Formula	Symmetry	System	Method	Result
ordered Sn0.6Ge0.4S2	#164	(0001) biaxial strain, ε∥ = -2.4%, ε⊥ = 0	r2SCAN+rVV10	average nearest-neighbour interatomic distance 2.484 Å; minimum distance from S to its nearest neighbors 2.427 Å; longest S–X distance (X = first-shell neighbor) 2.522 Å
Hf2Cr3Mn	R-3m	-	PET-OMat-S (machine-learned potential)	formation energy -0.17 eV/atom
Lu2TeH4	#166	-	AM05	formation energy -0.75 eV/atom
yttrium palladium silicide (YPdSi2)	#166	-	r2SCAN meta-GGA	ρ 5.770 g/cm³; average nearest-neighbour interatomic distance 2.583 Å; unit-cell edge length a 4.068 Å; c-axis length 15.15 Å; mean bond length between the Si site and its 3 nearest neighbours 2.459 Å